First-principles data

## isolated Mo adatom at an Bi-alloyed close-packed step edge on Mo(110) (Bi in alternate edge sites)
r2SCAN+rVV10 results
remark: the adatom is metastable, as it's lower once it enters or rearranges the surface; the slab's magnetism may be an artefact; the added element's arrangement is assumed
E(step foot) − E(terrace): -0.301 eV

## Ru monomer at an A step (square microfacet) on Co(0001)
RPBE results
E(step foot) − E(terrace): -0.823 eV

## single Ru adatom at an Mn-decorated B step of Ru(0001) (triangular microfacet, Mn in every third edge site)
RPBE results
remark: functionals disagree on its spin; the added element's arrangement is assumed
E(step foot) − E(terrace): -0.405 eV

## a single Cu adatom at a close-packed step, with Co in every second site of its edge, of Cu(100)
r2SCAN+rVV10 results
remark: the added element's arrangement is assumed
E(step foot) − E(terrace): -0.513 eV